Calculations on MgFeVMo3O14 (P1) with r²SCAN+U yield a V/N of 14.5 Å³/atom.

Calculations on monoclinic zinc diarsenide with HSE06 yield a lattice thermal conductivity (LTC) along the highest-LTC direction, HSE06-BTE, 300 K of 11.94 W/m-K.

With r²SCAN, harmonic, we obtain for SrAg (Cmcm) a lowest optical phonon frequency ω_opt(Γ) in r2SCAN (< 0 if imaginary) of 75 cm^-1, a highest q = 0 phonon frequency from the analytic part of the r2SCAN dynamical matrix of 122 cm^-1, a lowest cell-doubling phonon frequency (r2SCAN, negative if imaginary) of 39 cm^-1, a r2SCAN most negative phonon frequency (0 if no imaginary modes) of 0 cm^-1, a phonon cutoff frequency from r2SCAN of 123 cm^-1 and a phonon DOS centroid (r2SCAN) of 83 cm^-1.

Calculations on LiTl4F5 (I4/m) with r2SCAN yield a bulk modulus K of 24 GPa.

Calculations on Rh2Zn3 (P4/m) with linear response in r²SCAN yield an electron-phonon mass enhancement parameter λ of 0.122.

With r2SCAN, we obtain for Y2Rh3Ge (R-3m) a V/N of 17.6 Å³/atom.

Calculations on AuCu3-type YIn3 with G₀W₀@r²SCAN yield a G0W0 electron lifetime at 2 eV of 14.0 fs, an electron λ_inel (2 eV, G₀W₀) of 11.4 nm, an electron λ_inel (5 eV, G₀W₀) of 1.5 nm, a hot-hole lifetime at 2 eV (G0W0) of 8.1 fs and a hot-hole inelastic mean free path λ_h at 2 eV from one-shot GW of 7.0 nm.

Calculations on LiPbInO4 (Imma) with HSE06 yield a magnetic moment per atom of 0.00 μB/atom.